{"formula": "orthorhombic SnPd4Y2Si3", "sg": "Amm2", "xc": "MS-B86bl", "volume [Å³/atom]": 18}
{"formula": "rhombohedral Al3GaNAs3", "sg": "R3m", "xc": "DFT-HSE06", "remark": "doubtful: it includes the strain energy of another functional's geometry", "energy of formation [eV/atom]": -0.4}
{"formula": "rhombohedral Ga2SrB2O7", "sg": "R32", "xc": "SevenNet-l3i5 (machine-learned potential)", "energy of formation [eV/atom]": -2.3}
{"formula": "tetragonal Ru2Sc3Si", "sg": "P4/mmm", "xc": "DFT-r2SCAN", "density of states within about 0.2 eV of the Fermi level [states/eV per atom]": 0.362, "Drude plasma energy (mean over directions) [eV]": 4.903, "Drude plasma energy (in the basal plane) [eV]": 5.557, "Drude plasma energy (along c) [eV]": 3.221, "resistivity times mean free path, ρλ (mean over directions) [10⁻¹⁶ Ω m²]": 13.69, "resistivity times mean free path, ρλ (in the basal plane) [10⁻¹⁶ Ω m²]": 10.74}